Simulation summary

Task: estimate the PBEsol result for Na4BN2Cl [P4/mmm].
Answer: enthalpy of formation -0.70 eV/atom

Q: What does PBEsol give for monoclinic TaNbO5 [P21/m]?
A: The enthalpy of formation is -2.83 eV/atom.

Task: estimate the PBE result for Li2Au3H6 [C2/m].
Answer: enthalpy of formation 0.03 eV/atom

Q: What does PBEsol give for tetragonal Sc2ZnSi [P4/mmm]?
A: The enthalpy of formation is -0.50 eV/atom.

Q: What does RPBE give for trigonal LaSn2Ge2 [P-3m1] (remark: doubtful: it includes the strain energy of another functional's geometry)?
A: The enthalpy of formation is -0.24 eV/atom.

Q: What does PBE give for PbCdTe2 [Pmn21]?
A: The enthalpy of formation is -0.34 eV/atom.

Task: estimate the PBEsol result for Ti3TaCo8 [R3m].
Answer: enthalpy of formation -0.33 eV/atom

Q: What does r2SCAN give for orthorhombic NbPF [Cmmm] (remark: doubtful: it includes the strain energy of another functional's geometry)?
A: The enthalpy of formation is -1.32 eV/atom.

Q: What does SevenNet-l3i5 (machine-learned potential) give for rhombohedral ordered SnS1.75Se0.25 [R3m]?
A: The enthalpy of formation is -0.37 eV/atom.

Q: What does PBEsol give for tetragonal ordered Cd0.5Zn0.5SnO2 [I4mm] (remark: doubtful: it includes the strain energy of another functional's geometry)?
A: The enthalpy of formation is -1.09 eV/atom.

Task: estimate the TPSS result for cubic ordered SrZr0.5Ti0.5O3 [Fm-3m].
Answer: enthalpy of formation -3.28 eV/atom

Q: What does PBE give for hexagonal W4AlC3 [P63/mmc]?
A: The enthalpy of formation is 0.14 eV/atom.

Task: estimate the r²SCAN+rVV10 result for tetragonal ordered Sr0.5Ca0.5Br2 [P4/nmm] (remark: doubtful: it includes the strain energy of another functional's geometry).
Answer: enthalpy of formation -2.31 eV/atom

Task: estimate the PET-OMAD-S (machine-learned potential) result for orthorhombic TlInSeTe [Ima2].
Answer: enthalpy of formation -0.40 eV/atom

Q: What does PBE give for orthorhombic ordered NaBiSe1.5S0.5 [Imm2]?
A: The enthalpy of formation is -0.71 eV/atom.

Task: estimate the r²SCAN+rVV10 result for tetragonal BaNdV2O5 [P4/mmm] (remark: doubtful: it includes the strain energy of another functional's geometry).
Answer: enthalpy of formation -3.03 eV/atom

Task: estimate the PBE result for a sheet of LuNbSe6.
Answer: enthalpy of formation -0.85 eV/atom

Task: estimate the r2SCAN result for VTa2MoSi8 [P4/mmm] (remark: doubtful: it includes the strain energy of another functional's geometry).
Answer: enthalpy of formation -0.38 eV/atom

Q: What does SevenNet-0 (machine-learned potential) give for NaLiTaNbO6 [R3]?
A: The enthalpy of formation is -2.58 eV/atom.

Task: estimate the r2SCAN result for B2 MnAu [Pm-3m] (remark: doubtful: it includes the strain energy of another functional's geometry).
Answer: enthalpy of formation -0.35 eV/atom

Task: estimate the PBEsol result for orthorhombic NbAsF [Cmmm].
Answer: enthalpy of formation -1.11 eV/atom

Task: estimate the SevenNet-0 (machine-learned potential) result for trigonal ZnNiTe2 [P-3m1].
Answer: enthalpy of formation -0.19 eV/atom

Task: estimate the PBEsol result for trigonal ordered Cd0.2Zn0.8S [P3m1].
Answer: enthalpy of formation -0.75 eV/atom

Task: estimate the LDA result for cubic Au3Ga [Pm-3m].
Answer: enthalpy of formation -0.06 eV/atom

Task: estimate the PBE result for monoclinic LaScTa2Se8 [Cm].
Answer: enthalpy of formation -1.01 eV/atom

Q: What does LDA give for trigonal ordered Hg0.5Zn0.5Se [P3m1]?
A: The enthalpy of formation is -0.41 eV/atom.

Q: What does PBEsol give for tetragonal ZrW2N3 [I4/mmm]?
A: The enthalpy of formation is -0.59 eV/atom.

Task: estimate the PBE result for tetragonal CePt2Si2 [P4/nmm] (remark: doubtful: it includes the strain energy of another functional's geometry).
Answer: enthalpy of formation -1.05 eV/atom

Task: estimate the PBEsol result for Ga2TeS [R-3m] (remark: doubtful: it includes the strain energy of another functional's geometry).
Answer: enthalpy of formation -0.27 eV/atom

Task: estimate the LAK result for ScTaO4 [C2/c] (remark: doubtful: it includes the strain energy of another functional's geometry).
Answer: enthalpy of formation -3.52 eV/atom

Task: estimate the PET-OMat-S (machine-learned potential) result for cubic VRuSi [F-43m].
Answer: enthalpy of formation -0.26 eV/atom

Q: What does PBEsol give for trigonal Rb2BaMgP2O8 [P-3m1]?
A: The enthalpy of formation is -2.62 eV/atom.